Calculated properties

Formula  Symmetry  lab value  Functional  Formation enthalpy [eV/atom]
Co₇Al₃  C2/m  -  r2SCAN meta-GGA  -0.29
ZrRhGe  Pnma  -  r2SCAN meta-GGA  -1.00
Pr₄GeSbTe₂  P2/m  -  r2SCAN+rVV10  -1.55
dinickel boride  Pnma  Ni2B (tetragonal, I4/mcm): formation enthalpy = -63.8 kJ/mol (298 K)  r2SCAN meta-GGA  -0.26
La₃MoO₆  R3̄  -  r2SCAN+U  -3.32
KLiZnO₂  C2/m  -  r2SCAN meta-GGA  -1.71
Li₇Cu₂N₃  R3̄m  -  r2SCAN+rVV10  -0.41
TiNb₄Se₂S₂  C2/m  -  r2SCAN meta-GGA  -0.98
Sr2GaSbO6  I4/m  -  r2SCAN meta-GGA  -2.47
Ta₅B₆  Cmmm  -  r2SCAN meta-GGA  -0.85
NdRu₃B₂  P6/mmm  -  r2SCAN meta-GGA  -0.45
Cd₂SnGeN₄  Pmn2₁  -  r2SCAN meta-GGA  0.04
Cu2CdSiSe3S  Cm  -  r2SCAN+rVV10  -0.50
Ga₂SiSe  I4̄2d  -  r2SCAN meta-GGA  -0.31
LaB3O6  C2/c  -  r2SCANh  -3.01
InGaS₃  P6₁  -  r2SCAN+rVV10  -0.80